Calculated properties

Compound  Symmetry  Case  Functional  Remark  E_surf [J/m²]
Ni2In3  P-3m1  (11-20) surface, 4.4 Å film  SevenNet-0 (machine-learned potential)  -  0.7
orthorhombic silver gallium sulfide (AgGaS2)  Pmn21, #31  (100) facet, 3.9 Å thick layer  HSE06  -  0.2
tetragonal Ba8Mg  I4/mmm, #139  (101) facet, 9.0 Å thick layer  r²SCAN  -  0.4
cubic MgYScAl  F-43m, #216  (110) facet, 7.5 Å thick layer  PBEsol  -  1.3
tetragonal Sr2CuO2ClBr  I4mm, #107  (100) facet, 7.9 Å thick layer  HSE06  doubtful: it includes the strain energy of another functional's geometry  0.7
tetragonal MgPtGa3  I4mm, #107  (100) facet, 3.8 Å thick layer  r²SCAN  -  0.9
tetragonal VCr8  I4/mmm, #139  (100) facet, 8.5 Å thick layer  HSE06  doubtful: it includes the strain energy of another functional's geometry  4.1
SrV2O6  C2/c  (001) surface, 11.2 Å film  HSE06  doubtful: it includes the strain energy of another functional's geometry  0.4